| crystal | space group | system | functional | remark | result |
|---|---|---|---|---|---|
| K2Li3I5 | C2/m | Na-on-Li substitution (Na_Li) (4-fold site), site fraction 1/9 | HSE06 | - | cell length a 15.72 Å; lattice constant b 4.608 Å; cell length c 11.32 Å; average of the 4 shortest interatomic distances from the doping site 3.065 Å; relative change in volume per atom 1.755 % |
| HgZnSeTe (100) surface | Pmn21 | 4.3 Å thin film | HSE06 | doubtful: it includes the strain energy of another functional's geometry | E_surf 0.13 J m-2 |
| Ti3MoC4 | R-3m | neutral vacancy on the Mo sublattice (V_Mo), 32 atoms per supercell, pure elements as reference | r²SCAN+SOC | - | ΔE_f 4.84 eV |
| NaSbSe2 | C2/m | - | optB88-vdW | - | cell volume per atom 26.1 Å3/atom |